Simulation summary

When ZnAlBiTe (space group Cm) is calculated with GGA-PBEsol, the calculated E_gap is 0.21 eV. When RuPtO4 (space group Cmmm) is calculated with MS1, the calculated E_gap is 0.00 eV. When GePTe3 (space group R-3) ((0001) plane strained biaxially by +3%, remaining dimensions unchanged) is calculated with DFT-LDA, the calculated E_gap is 0.00 eV. We ran GGA-PBEsol on PdRuF6 (space group R-3) (+1% biaxial strain in the (0001) plane) and found that its calculated E_gap is 0.00 eV.